1. near-interface Si dangling bond backed by three Si, HfO2 on Si(001), 0.7 Å into the Si from interface 2, the lower (001) face of Si against HfO2, total charge 0, reaction: Si-H + NH3 → Si-NH2 + H2: RPBE (remark: one path at one site in one model; an end point may not be fully relaxed; the products have a lower arrangement; not checked against measurements) energy of the final state with respect to the neutral passivated site alone and a free NH3 molecule 0.32 eV